RuCuAl4 (I422), neutral H interstitial (H_i), cell size N_atoms = 24 by r²SCAN (remark: doubtful: the cells may differ in a second way, such as a distortion that only some of them made, so their differences needn't come from the stated change) -> maximum host-atom displacement 0.278 angstrom
RuNi (P4/mmm) by BLYP -> D(E) averaged from about 0.2 eV below to about 0.2 eV above E_F 1.418 states/eV per atom, Fermi velocity averaged over the Fermi surface 3.643 10⁵ m/s